Calculated properties

Task: estimate the HSEsol result for RuZn2Al6 in P-62m.
Answer: volume per atom 15.1 Å3/atom

Task: estimate the evGW0@r2SCAN result for Ga6AlN7 in I-4m2, No. 119.
Answer: calculated VBM–CBM gap 3.40 eV